Computed values

formula & symmetry & case & theory & remark & result \\
\hline
δ-Ni$_{2}$Si & - & - & PBEsol & not checked against measurements & A$_{FS}$ (sum of spin-up and spin-down) 27.1 Å⁻²; ⟨v$_{F}$⟩ 4.34 ×10⁵ m/s; density of states at the Fermi level 0.529 states/(eV atom) \\
GaAl7N8 & Cm & interstitial Ta, an ordered alloy & r2SCAN & the guest may have taken a host atom's site & shortest Ta–N bond length, q = +4 1.96 Å \\
gas-phase reaction Al(OEt)3 + H2S → Al(OEt)2(SH) + EtOH & - & - & transition-state theory on PBE0-D3(BJ) & not checked against measurements; the saddle lies below the separated products; the reactants first form a complex; the barrier from the reactants' complex may be much higher & decadic logarithm of the rate per molecule (s⁻¹) at T = 200 °C with 100 Pa of the co-reactant 5.9; decadic logarithm of the rate per molecule (s⁻¹) at T = 300 °C with 100 Pa of the co-reactant 5.3; decadic logarithm of the rate per molecule (s⁻¹) at T = 400 °C with 100 Pa of the co-reactant 4.8 \\
the Ta vacancy on Si-terminated CuAl2-type Ta2Si(211) & - & ideal cut & r2SCAN & this method missed its lab check on pure metals' adatoms; may include the magnetism of the slab's underside; uses lower magnetic states in which it wasn't relaxed; another, rearranged cut of this plane is lower; this ideal face wouldn't be stable in equilibrium & migration energy E$_{m}$ for motion along [$\bar{1}$11] 1.80 eV; activation energy for migration across [$\bar{1}$11] 3.26 eV \\
OH-terminated a-SiO$_{2}$ with 2.8 HCl/nm² adsorbed (rearranged structure) & - & A = 1.45 nm² per surface cell & r2SCAN+rVV10 & a rebuilt layer, which a real surface needn't reach; one patch of a glass that a learned potential made & Bader charge before modification (mean), lifted surface O bonded to 2 added H -1.45 e; final mean Bader charge on lifted surface O with 2 bonds to added H -1.23 e \\
otherwise H-covered Si(001)-2×1, with one Ge atom in the nearest like top site that isn't bonded to the site & - & reaction SiH2Cl2(g) → SiH2Cl* + Cl* (dissociative adsorption) at the two atoms of one dimer (bare Si and bare Si), 2.36 nm² cell & HSE06-D3(BJ)//r2SCAN+rVV10 with a ωB97M-V cluster correction & not checked against measurements & energy of adsorption before reaction, with negative values for bound states -0.53 eV; overall reaction energy, from the separated reactants to the product -2.41 eV \\
amorphous InGaZnO$_{4}$ with 6.9 OH groups/nm² & - & surface O atom (bonded to H and Ga, and to Zr of the adsorbate; 0.9 Å below the adsorbate-free surface's top heavy atom) beside intact adsorbed Zr(NMe2)4, coverage = 0.86/nm2 & r2SCAN on r2SCAN+rVV10 geometries & one small patch, and a learned potential made the glass; the surface is metastable, as it has a lower form; at best metastable, as a reacted form is lower & ground-state Bader charge of O -1.33 e; O Bader charge (core-hole state, incl. hole charge) -0.84 e \\
wurtzite Al0.75Sc0.25N with Mg on 4.17% of the cation sites and O on 4.17% of the anion sites & - & stress-free, one quasi-random Al34Sc12Mg2N46O2 cell & LDA & - & static dielectric constant perpendicular to c at fixed strain 9.37; ε$_{zz}$ (static, z ∥ c) at constant strain 12.80 \\
H-covered InN(0001) & - & reaction SiH4(g) + H* → SiH3* + H2(g) (exchange with a surface group; the molecule's Si atom gives one of its own H atoms to the leaving group, and takes the surface's) at a surface In atom, H on three top atoms in four, 1.30 nm² cell & r2SCAN+rVV10 & not checked against measurements & energy of adsorption before reaction, with negative values for bound states -0.50 eV; net reaction energy including product desorption, from separated reactants to separated products -0.36 eV; reaction energy ΔE, separated reactants → adsorbed products (before desorption) -0.54 eV; E$_{des}$ (product) 0.18 eV \\
SiCl4 adsorbed on a free monolayer of WSe2 & - & coverage 0.66 per nm², intact & r2SCAN+rVV10 & - & substrate deformation energy E$_{def}$,sub 0.00 eV; distortion energy of the adsorbate, E$_{dist}$,ads 0.00 eV; interaction energy between the distorted adsorbate and distorted surface -0.38 eV; non-local van der Waals contribution to the adsorption energy -0.30 eV; change in vibrational zero-point energy (ZPE) due to adsorption 0.01 eV; maximum adsorbate vibrational wavenumber (harmonic approximation) 614 1/cm \\
electron-attachment-induced fragmentation of vapor-phase RuO$_{2}$(OH)$_{2}$ into RuO(OH)$_{2}$⁻ and neutral O & - & - & ωB97M-V//ωB97X-D3(BJ) & not checked against measurements; unsure, as CCSD(T) disagrees & minimum energy thermochemically required for the reaction at 0 K 1.65 eV \\
silicon-doped HfO$_{2}$ in the polar Pca2_1 phase, Si on 6.25% of cation sites & - & mechanically free, single Hf$_{30}$Si$_{2}$O$_{64}$ SQS, monodomain, long axis as 1, polarization as 3, sign of P taken from the fluorite reference & LDA & not checked against measurements; uncertain, as one strain is very soft & piezo coefficient d33 -2.8 pm/V; piezo coefficient d31 -4.2 pm/V; piezo coefficient d32 -1.4 pm/V; piezo coefficient d15 -7.0 pm/V; piezo coefficient d24 12.6 pm/V \\